Calculated properties

We ran r²SCAN with HSE06 band edges on a Rh atom occupying a Si lattice site in 3C-SiC (space group F4̄3m) (remark: further charges may be stable) and found that its no. of unpaired e⁻ (charge +1) is 0.00 and its no. of unpaired e⁻ (charge 0) is 1.
When the (0 1 0) face of Co5 Ga1 (space group C2/m) (CoGa-terminated, with 2 Co beneath) is calculated with r2SCAN, the WF is 4.35 eV.
When a N vacancy in C₁₀H₁₄N₈O₄S₂ (space group P2₁/c) is calculated with HSE06 (remark: further charges may be stable), the trap level E_t − E_v (1+/0) is 1.65 eV, the trap depth E_c − E_t (1+/0) is 3.34 eV, the trap level E_t − E_v (0/1-) is 2.63 eV and the trap depth E_c − E_t (0/1-) is 2.36 eV.
We ran HSE06 on a Hg vacancy in Hg1 Mg1 O2 (space group C2/c) (remark: The perfect crystal gains by a distortion that a defect or a carrier set off in another calculation, so it is probably unstable at 0 K, and these numbers are for the undistorted form) and found that its trap level E_t − E_v (1-/2-) is 1.53 eV and its trap depth E_c − E_t (1-/2-) is 1.77 eV.
When monoclinic trirutile CrTa₂O₆ is calculated with r²SCAN+U, the closest Ta–O contact distance is 1.95 angstrom and the closest Cr–O contact distance is 2.05 angstrom.
When Ni1 Se6 Zr2 (space group C2/m) is calculated with r²SCAN+rVV10, the cell volume per atom is 23.3 Å³ per atom.
When the (110) surface of Cu2SnSeS2 (space group Cmc21) (ending in SnSe over CuS) is calculated with r2SCAN, the WF is 5.06 eV.
We ran r²SCAN with HSE06 band edges on a F interstitial in Cs2 F6 Hf1 (space group P3̄m1) (defect formation energy minimized over growth conditions) (remark: further charges may be stable) and found that its formation energy in the +1 charge state with the Fermi level at the valence band maximum is 0.45 eV, its formation energy in the 0 charge state with the Fermi level at the valence band maximum is 0.33 eV and its formation energy in the -1 charge state with the Fermi level at the valence band maximum is 4.63 eV.
When a S atom occupying an O lattice site in Ag1 Mo1 O6 P1 (space group P2₁/c) (site multiplicity 4, Wyckoff letter e, coordinates 0.04 0.16 0.76) is calculated with r²SCAN with HSE06 band edges, the zero-phonon line energy E_ZPL for capture of an electron by the defect with charge +1 is 2.23 eV, the structural relaxation energy after a defect of charge +1 captures an electron is 0.64 eV, the average vibrational quantum for electron capture by a centre of charge +1 is 61 meV, the classical barrier for electron capture by multiphonon emission at a center of charge +1 is 1.00 eV, the emission peak energy for radiative electron capture in charge state +1 is 1.59 eV and the PL band width W(300 K) for electron capture by the +1 state is 0.51 eV.
When the (0 1 0) face of Au1 Ba1 La1 Te3 (space group Cmcm) (Ba-terminated, with 2 Te beneath, from the bulk band edges) is calculated with r²SCAN+rVV10, the conduction band minimum below the vacuum level is 2.00 eV.
We ran r2SCAN on the (001) surface of BaGe2 (space group Pnma) (ending in Ba over 2 Ge) and found that its γ_surf is 0.45 J/m2.
We ran r2SCAN on the (001) surface of VMnAs (space group P4/nmm) (ending in Mn over As) and found that its sphere-integrated magnetic moment of the topmost manganese atoms is 3.93 Bohr magnetons.